{"compound": "BaAgCuAs₂", "space_group": "P4/nmm", "method": "HSE06", "volume per atom [Å³ per atom]": 22}
{"compound": "ordered Cd₀.₈Hg₀.₂Se", "space_group": "I4̄", "method": "Stillinger-Weber (force field)", "volume per atom [Å³ per atom]": 28}
{"compound": "Mo₂Ru", "space_group": "P3̄m1", "method": "r2SCAN+rVV10", "volume per atom [Å³ per atom]": 15}
{"compound": "Cu₄ZnHgGe₂S₂Se₆", "space_group": "Cm", "system": "-1.5% biaxial strain in the (001) plane", "method": "GAM", "volume per atom [Å³ per atom]": 23}
{"compound": "Ru₂NiCuAl₂", "space_group": "P4mm", "system": "+1% uniaxial strain along [100]", "method": "r2SCAN", "volume per atom [Å³ per atom]": 13}
{"compound": "IrGe₄", "space_group": "P3₁21", "method": "HSE06", "volume per atom [Å³ per atom]": 17}
{"compound": "Rb₂SeI₆", "space_group": "Fm3̄m", "method": "vdW-DF-C09", "volume per atom [Å³ per atom]": 39}
{"compound": "tetragonal CHN", "system": "at 0.5 GPa", "method": "HSE06+D3", "volume per atom [Å³ per atom]": 13}
{"compound": "ordered Hf₀.₅Zr₀.₅Ga", "space_group": "I4₁md", "method": "PBEsol", "volume per atom [Å³ per atom]": 18}
{"compound": "C₆H₄BClF₃AsO₂", "space_group": "C2/c", "method": "SevenNet-0+D3(BJ) (machine-learned potential)", "volume per atom [Å³ per atom]": 13}
{"compound": "YAlCO", "space_group": "R3̄m", "method": "r2SCAN", "volume per atom [Å³ per atom]": 13}
{"compound": "Cu₄ZnCdSi₂S₄Se₄", "space_group": "P1", "method": "PBEsol", "volume per atom [Å³ per atom]": 20}